Bi₂Mg₂Sr (P3̄m1, No. 164) by LDA => volume 30.6 Å³/atom
Cd₅SSeTe₃ (R3m, No. 160), -0.8% uniaxial strain along [0001] by PET-OMAD-S (machine-learned potential) => volume 30.9 Å³/atom
Al₂LaMgZn₂ (P3̄m1, No. 164) by r2SCAN => volume 20.4 Å³/atom
Cu₄I₅Li (R3̄m, No. 166) by BEEF-vdW => volume 25.4 Å³/atom